First-principles data

Within r2SCAN+rVV10, a free-standing (110) film of 8 cation layers cut from polar orthorhombic (Pca21) HfO2 (polar axis c, with 3 HF taken up on each face per 36 Å² cell) (remark: not checked against measurements) is found to have a mean nearest-neighbor cation–anion distance in cation layer 1 from the surface (two-face average) of 2.100 angstrom, a mean nearest-neighbor cation–anion distance in cation layer 2 from the surface (two-face average) of 2.117 angstrom, a mean nearest-neighbor cation–anion distance in cation layer 3 from the surface (two-face average) of 2.130 angstrom and a mean nearest-neighbor cation–anion distance in cation layer 4 from the surface (two-face average) of 2.128 angstrom.
Within r2SCAN+rVV10, C2/m β-Ga2O3 as a free-standing (-201) film of 6 cation layers (indices based on a 12.2 × 3.0 × 5.8 Å unit cell, 2×1 supercell, coverage of 4 H2O per 45 Å² on each side) (remark: not checked against measurements) is found to have a mean nearest-neighbor cation–anion distance in cation layer 1 from the surface (two-face average) of 1.927 angstrom, a mean nearest-neighbor cation–anion distance in cation layer 2 from the surface (two-face average) of 1.925 angstrom and a mean nearest-neighbor cation–anion distance in cation layer 3 from the surface (two-face average) of 1.931 angstrom.